* first intermediate in the aqueous cleavage of the Si-O bond of Si(OSiH3)(OH)F-OSiH3 (a cluster model of SiO2) by F⁻ with NH4⁺, 3 further explicit waters, etchant at 1 mol/L, its parts already together, associative path; at this point: adduct: B3LYP-D4/C-PCM interatomic distance r(Si-O) for the bond to the departing group 1.676 Å
* Cl-for-Cu substitution at the Al-terminated θ-CuAl2(001)‖TiN(001) coincidence interface, one solute atom per 0.72 nm², with TiN strained 0.3% and 0.3% to fit a 1:4 surface-cell match at 0° rotation: DFT (PBEsol) (remark: not checked against measurements; an idealized interface, with no sites tried inside the TiN; the solute relaxes over 1 Å off that site) segregation energy from its most stable form, off the lattice sites beside an empty Cu site, in bulk CuAl2 (negative if bound) (most stable site) -1.03 eV